We ran RPBE ΔSCF on r²SCAN+rVV10 geometries on a surface Ti atom (bonded to 8 Si, and to Cl and Ta of the adsorbate; level with the adsorbate-free surface's top heavy atom; one of 2 alike) beside reacted TaCl5 (split into Cl4Ta (on Si and Ti) and Cl (on Ti)) on TiSi2(001) (Strukturbericht C54, clean surface) (areal coverage of 0.64 per square nanometer) (remark: its lab check passed, but had no case like this; the thin slab distorts; the surface is metastable, as it has a lower form; other products may be lower) and found that its ΔEB(Ti 2p3/2) relative to the substrate line is 0.60 eV.
We ran r²SCAN ΔSCF on r²SCAN+rVV10 geometries on a surface Ti atom (bonded to 5 N, and to O of the adsorbate; 0.2 Å above the adsorbate-free surface's top heavy atom) beside intact adsorbed acetone on pristine TiN (100) facet (areal coverage of 0.86 per square nanometer) (remark: its lab check passed, but had no case like this) and found that its ΔEB(Ti 2p3/2) relative to the substrate line is 0.79 eV, its Ti 2p3/2 XPS shift due to initial-state effects, measured from the substrate's own peak is 0.62 eV and its ΔBE_final(Ti 2p3/2) vs. substrate peak is 0.17 eV.